Computed values

uncovered monoclinic HfO2 (001), etch step *HfBr + HBr(g) → *HfBr-Br + H (on 1 O), where Br is shared with Hf (HBr splitting its H-Br bond; once the site has reacted with 1 HBr), surface area of 1.06 nm² per cell by r2SCAN+rVV10 (remark: the surface is metastable, as it has a lower form) => new Hf–Br bond length in the product 2.93 Å